DFT results

PBEsol+D3 run on CaZn2O3 (space group Immm) finished: calculated minimum direct band gap = 1.994 eV
r2SCAN+D3(BJ) run on ScPS2Se2 (space group C2) finished: calculated minimum direct band gap = 1.270 eV
HSE06 run on Ba4Zn2As3P (space group Cm) finished: calculated minimum direct band gap = 1.346 eV
B1WC run on Ba3Zr2PbO9 (space group P-3m1), -0.75% biaxial strain in the (0001) plane finished: calculated minimum direct band gap = 4.654 eV
DD-RSH-CAM run on Y2ScInN4 (space group Cmmm) finished: calculated minimum direct band gap = 2.070 eV
HSE06 run on ScGaAlN3 (space group Imm2) finished: calculated minimum direct band gap = 3.310 eV
HISS run on TiSiC2 (space group R3m) finished: calculated minimum direct band gap = 2.293 eV, harmonic average of the effective mass of holes over crystal directions = 0.713 m₀, polycrystalline shear modulus in the Voigt-Reuss-Hill approximation = 85.43 GPa, Hill Young's modulus E_H = 225.7 GPa, single-crystal elastic constant C11 = 393.5 GPa, single-crystal elastic constant C12 = 122.1 GPa
r2SCAN0 run on LuAuTe2 (space group R-3m), fixed ScAuTe2 cell finished: calculated minimum direct band gap = 2.694 eV
HSE12s run on InAl6N7 (space group R3m), +1% [0001] uniaxial strain, lateral dimensions fixed finished: calculated minimum direct band gap = 2.532 eV
HSEsol run on AgCd2AlTe4 (space group I-42m), at 1.5 GPa finished: calculated minimum direct band gap = 1.897 eV
HSE06 run on MgZnGeS4 (space group I-4), +2.4% [110] uniaxial strain finished: calculated minimum direct band gap = 3.429 eV
GLLB-SC run on pyrophyllite dehydroxylate (Al2Si4O11), biaxial ε_∥ = +1.5%, (001) plane finished: calculated minimum direct band gap = 8.332 eV
HSE06 run on Al2Ge2O7 (space group C2/m) finished: calculated minimum direct band gap = 5.786 eV
B1WC run on magnesium carbodiimide (space group P63/mmc), +0.75% shear, axes [1-100] and [11-20] finished: calculated minimum direct band gap = 5.283 eV
DD-RSH-CAM run on ordered Sr0.5Ca0.5S (space group R-3m) finished: calculated minimum direct band gap = 4.778 eV
CAM-B3LYP run on CsHF (space group C2/m), +1.5% uniaxial strain along [100], other dimensions held finished: calculated minimum direct band gap = 10.43 eV
DSH run on Li2PbGeSe2S2 (space group Fmm2) finished: calculated minimum direct band gap = 3.033 eV
MS1 run on Sc3InAlN5 (space group R3m) finished: calculated minimum direct band gap = 2.120 eV
PBEsol run on Sr2ZnO3 (space group Imm2) (remark: doubtful: two programs disagree under PBEsol) finished: calculated minimum direct band gap = 1.690 eV
DD-r2SCANH run on Cs2MgPbTe4 (space group I-42m) finished: calculated minimum direct band gap = 1.812 eV
DD-PBE0 run on CsCuO (space group Cmcm) finished: calculated minimum direct band gap = 3.204 eV
HSE06 run on MgHg4S4Se (space group R3m), -1.6% biaxial strain in the (0001) plane finished: calculated minimum direct band gap = 0.779 eV, E(ε) − E(0) = 4.148 meV atom⁻¹, ⟨σ_∥⟩ (tension positive) = -1.599 GPa
LC-ωPBE run on Ga2SnGeSe2 (space group R3m) finished: calculated minimum direct band gap = 3.394 eV
evGW0@r2SCAN run on CaZn4Se4Te (space group Imm2) finished: calculated minimum direct band gap = 2.366 eV